Computed values

| formula | symmetry | system | theory | remark | result |
|---|---|---|---|---|---|
| Mo_5 cluster on fluorinated α-Al2O3(0001) (15.3 bridging F/nm²) | - | - | r2SCAN+rVV10 | this method missed its lab check; reactions weren't searched for, so a lower one may exist | energy of the configuration with broken surface bonds relative to the lowest-energy intact one -0.87 eV |
| clean (110) facet of Mo | - | reaction Hf(NMe2)4 → C8H23HfN4* + H* (by C-H scission; Hf(NMe2)4 = tetrakis(dimethylamido)hafnium) at a full inhibitor layer of (dimethylamino)trimethylsilane (bound by SiMe3(NMe2) → SiC5H14N* + ½ H2; 2.0 per nm²), less one molecule per cell,, A = 1.54 nm², P = 10 Pa | transition-state theory on r2SCAN+rVV10 | not checked against measurements; with estimated vibrations | Arrhenius activation energy referenced to the adsorbed state at 250 °C 0.31 eV; lg(A/s⁻¹) for the forward reaction of the adsorbed reactant, T = 250 °C 13.1; log k (base 10, k in s⁻¹) for the surface reaction from the adsorbed state at 250 °C 10.1; log10 kr (reverse reaction, kr in s⁻¹) at 250 °C 5.9; base-10 logarithm of the reactive sticking coefficient, 250 °C 0.0 |
| SiH3Cl(ads) → SiH3(ads) + Cl(ads) on MoSi2(112) (tetragonal, Si termination, O precoverage 12.1 nm⁻²) | - | supercell area of 1.24 nm² | r2SCAN+rVV10//rev-vdW-DF2 | the same calculation in rev-vdW-DF2 missed its lab check on clean surfaces' barriers; the surface itself rearranges; the layer has a lower arrangement that the search missed; may include a further rebuilding of the surface | energy barrier for the surface reaction from the adsorbed initial state 1.34 eV; Ea of the reverse step, with the products adsorbed apart as the reference 1.52 eV |
| C | Fd-3m | Ge on C's site next to a vacancy of C, net spin 1 μB at charge -1 and 0 μB at charge -2 | DD-r2SCAN | such values missed their lab check | Franck–Condon relaxation energy in charge state -1 after a vertical transition from charge state -2 0.06 eV; Huang–Rhys factor in charge state -1, starting from the geometry of charge state -2 0.57; effective phonon energy ħΩ in charge state -1, along the -1/-2 configuration coordinate 100 meV; Franck–Condon relaxation energy in charge state -2 after a vertical transition from charge state -1 0.06 eV; Huang–Rhys factor in charge state -2, starting from the geometry of charge state -1 0.58; effective phonon energy ħΩ in charge state -2, along the -1/-2 configuration coordinate 102 meV |
| amorphous InGaZnO4 with 6.9 OH per nm² | - | aniline adsorbed, 1.16 nm² cell | r2SCAN+rVV10 | not checked against measurements; one patch of a glass that a learned potential made; the slab has a lower form | molecular E_ads, negative for exothermic adsorption -1.28 eV |
| dissociative (e,2e) ionization of gas-phase Mo(CO)2(N2) to CO⁺ and neutral Mo(CO)(N2) | - | - | CCSD(T)//ωB97X-D3(BJ) | not checked against measurements; some of this molecule's thresholds have a large triples correction; a ground state's spin is unsure | thermochemical onset at 0 K 16.28 eV |
| 2×1-reconstructed Si(100) slab with both atoms of every dimer singly H-terminated | - | I atom (in H2ISi; bonded to Si) of the adsorbed product of the step Si-H* + SiH2I2 → Si-SiH2I* + HI, θ = 0.85 nm⁻² | r2SCAN+rVV10 | the product may have lower forms | I-Si bond distance 2.46 angstrom; z − z(top heavy atom of the adsorbate-free surface) 2.7 angstrom |
| Sc-doped layered hexagonal AlN (8.33% of cation sites, layers held flat) | - | stress-free, Al44Sc4N48 SQS supercell, one configuration | DFT-LDA | the same calculation in HSE06 missed its lab check | calculated energy band gap (counting any defect levels) 2.8 eV |
| gaseous MnMe(CO) | - | name: carbonyl(methyl)manganese | r2SCAN-D4//ωB97X-D3(BJ) | not checked against measurements; a structure keeps a stray imaginary mode | vertical IE 7.27 eV; adiabatic IE 6.81 eV; vertical electron affinity 0.62 eV; EA_ad 0.66 eV |
| subsurface interstitial H under the Si-terminated PtSi(011) surface | - | axes b < a < c, 1.3 H atoms/nm², most stable site 2.37 to 4.73 Å deep | r2SCAN+rVV10 on rescaled rev-vdW-DF2 geometries | the same calculation in rev-vdW-DF2 missed its lab check on pure metals | dissociative absorption energy of gaseous H2 per H atom (negative for exothermic uptake) 1.45 eV |
| uncovered (110) face of tungsten | - | surface W atom (bonded to 10 W, and to C of the adsorbate; level with the adsorbate-free surface's top heavy atom; one of 2 alike) beside the adsorbed product of the step RuCp2 → Ru(C5H5)* + C5H5*, θ = 0.88 nm⁻² | r2SCAN ΔSCF on r2SCAN+rVV10 geometries | its lab check passed, but had no case like this; the product may have lower forms | EB(W 4f7/2) (EF = 0, calibrated to one experimental line) 31.09 eV; XPS chemical shift of W 4f7/2 from the substrate component -0.30 eV; W 4f7/2 CLS in the initial-state approximation, relative to the substrate peak -0.16 eV; relaxation contribution to the W 4f7/2 chemical shift with respect to the substrate peak -0.14 eV |
| gas-phase dissociation GeMe4 → GeMe3 + CH3 | - | - | CCSD(T)//ωB97X-D3(BJ) | not checked against measurements | ΔE_diss(0 K) 3.48 eV |
| monoclinic (P21/c) Hf0.5Zr0.5O2 with Gd on 6.25% of the cation sites, Ce on 3.12% of the cation sites and compensating vacancies on 1.56% of the O sites | - | stress-free, one quasi-random Zr15Hf14Gd2CeO63 cell | r2SCAN+rVV10 | not checked against measurements | mean optical dielectric constant 4.73 |
| wurtzite GaN with Gd on 33.3% of the cation sites | - | (0001) film at +2% biaxial strain, one quasi-random Ga32Gd16N48 cell | r2SCAN+rVV10 | - | effective CN of Ga 3.9; average bond length of Ga 1.989 angstrom; effective CN of Gd 4.1; average bond length of Gd 2.282 angstrom; effective CN of N 3.5; average bond length of N 2.039 angstrom |
| tetragonal (P42/nmc) HfO2:V,N with V at a cation-site fraction of 3.12% and N at an anion-site fraction of 1.56% | - | stress-free, Hf31VO63N SQS supercell, one configuration | r2SCAN+rVV10 | not checked against measurements; the tetragonal cell is distorted, and is tetragonal only on average | bulk modulus (Voigt–Reuss–Hill average) 202 GPa; Hill shear modulus, GH 73 GPa |
| α-cristobalite SiO2(101) surface with 4.9 single silanol groups/nm² | - | reaction O-SiHCl2* + NH2 → O-SiCl2* + NH3 (hydrogen abstraction by a radical; following O-H* + SiHCl3 → O-SiHCl2* + HCl; the grafted Si is bonded to one O of the surface), cell area 1.63 nm² | HSE06-D3(BJ)//r2SCAN+rVV10 with a ωB97M-V cluster correction | not checked against measurements | E(separated products) − E(separated reactants) -0.70 eV; reaction energy ΔEr before product desorption, referenced to the separated reactants -0.77 eV; gaseous product desorption energy 0.07 eV |